[transition-state theory on rev-vdW-DF2//r2SCAN+rVV10] clean W(110) surface, (cyclopentadienyl)tris(dimethylamido)hafnium adsorbed on a full inhibitor layer of 1,3-dimethylimidazol-2-ylidene (bound by IMe → C5H7N2* + ½ H2; 3.4 per nm²), surface cell area 1.48 nm², p = 10 Pa (remark: not checked against measurements; with estimated vibrations): log10 of the equilibrium fractional coverage by the intact molecule, ignoring reactions (250 °C) = -9.3